Computed values

compound & symmetry & method & remark & result \\
\hline
titanium osmium phosphide (Ti$_{2}$Os$_{3}$P$_{2}$) & R3m & TASK & - & harmonic mean of the directional hole effective masses 0.274 m_0 \\
TlZrS$_{2}$Cl & P2$_{1}$/m & PBEsol & doubtful & harmonic mean of the directional hole effective masses 0.617 m_0 \\
K3RbGe2As4 & Cm & AM05 & - & harmonic mean of the directional hole effective masses 1.044 m_0 \\
Al4As3Sb & Pmm2 & LDA & doubtful & harmonic mean of the directional hole effective masses 0.360 m_0 \\
GaBi$_{3}$Se$_{3}$Te$_{3}$ & Pm & r2SCAN+rVV10 & - & harmonic mean of the directional hole effective masses 0.283 m_0 \\
MgBePN3 & Cm & r2SCAN & - & harmonic mean of the directional hole effective masses 1.225 m_0; polycrystalline shear modulus in the Voigt-Reuss-Hill approximation 93.26 GPa; Hill Young's modulus E$_{H}$ 238.6 GPa; maximum phonon frequency at Γ (simulation cell) 1087 1/cm; Mg$_{2}$PN$_{3}$–Be$_{2}$PN$_{3}$ mixing energy (Cmc21 endmembers as reference) 115.9 meV atom⁻¹; Voigt-Reuss-Hill Poisson ratio ν$_{VRH}$ 0.279 \\
Sr$_{2}$MnTeO$_{6}$ & I4/m & r2SCAN & not the ground state; doubtful & harmonic mean of the directional hole effective masses 1.003 m_0 \\
RbCdYBr5Cl & P1 & LAK & doubtful & harmonic mean of the directional hole effective masses 3.646 m_0 \\
yttrium scandium aluminum nitride (YSc$_{2}$Al$_{2}$N$_{5}$) & Cm & PBEsol & - & harmonic mean of the directional hole effective masses 0.434 m_0; maximum phonon frequency at Γ (simulation cell) 719.5 1/cm \\
In$_{5}$GaAs$_{3}$PSb$_{2}$ & P1 & HSE06 & - & harmonic mean of the directional hole effective masses 0.062 m_0; In$_{5}$GaP$_{4}$Sb$_{2}$–In$_{5}$GaAs$_{4}$Sb$_{2}$ mixing energy (C222 endmembers as reference) 1.084 meV atom⁻¹ \\
barium strontium niobium oxide (BaSrNb$_{4}$O$_{12}$) & P2/m & mTASK & doubtful & harmonic mean of the directional hole effective masses 1.799 m_0 \\
BeCd$_{4}$S$_{2}$Se$_{3}$ & Imm2 & r2SCAN & - & harmonic mean of the directional hole effective masses 0.326 m_0 \\
RbBiSeTe & R3m & PBEsol & doubtful & harmonic mean of the directional hole effective masses 1.096 m_0 \\
CuGaC$_{4}$P$_{4}$ & P-43m & PBEsol & - & harmonic mean of the directional hole effective masses 1.256 m_0; elastic stiffness constant C$_{11}$ 37.53 GPa; elastic stiffness constant C$_{12}$ 37.52 GPa; elastic stiffness constant C$_{44}$ -0.23 GPa; maximum phonon frequency at Γ (simulation cell) 1410 1/cm \\
Mg$_{3}$ZnS$_{3}$Te & Pm & rMS-RPBEl & doubtful: the cell isn't fully relaxed & harmonic mean of the directional hole effective masses 0.407 m_0 \\
lanthanum lutetium sulfide (LaLu$_{3}$S$_{8}$) & P1 & r2SCAN & - & harmonic mean of the directional hole effective masses 1.046 m_0 \\
lanthanum yttrium scandium oxide (LaY$_{5}$Sc$_{2}$O$_{12}$) & P1 & PBEsol & doubtful & harmonic mean of the directional hole effective masses 2.182 m_0 \\
Ca$_{4}$As$_{2}$BrI & R-3m & AM05 & - & harmonic mean of the directional hole effective masses 0.569 m_0 \\
LiYS2 & P-3m1 & TASK & - & harmonic mean of the directional hole effective masses 0.625 m_0 \\
yttrium scandium indium nitride (YSc$_{4}$InN$_{6}$) & Pmmm & r2SCAN & - & harmonic mean of the directional hole effective masses 0.427 m_0 \\
yttrium silver telluride (YAgTe$_{2}$) & C2/m & vdW-DF-cx & - & harmonic mean of the directional hole effective masses 0.206 m_0 \\
Li$_{6}$AsSb & P-6m2 & r2SCAN+SOC & - & harmonic mean of the directional hole effective masses 0.387 m_0 \\
ScCN$_{2}$F & Cmcm & PBEsol & - & harmonic mean of the directional hole effective masses 0.766 m_0; polycrystalline shear modulus in the Voigt-Reuss-Hill approximation 44.75 GPa; Hill Young's modulus E$_{H}$ 111.8 GPa; Voigt-Reuss-Hill Poisson ratio ν$_{VRH}$ 0.250; aggregate compressional wave velocity V$_{P}$ 6.341 km s⁻¹ \\
CaSb$_{2}$TiO$_{6}$ & R3 & r2SCAN & doubtful: two programs disagree under PBEsol & harmonic mean of the directional hole effective masses 4.062 m_0 \\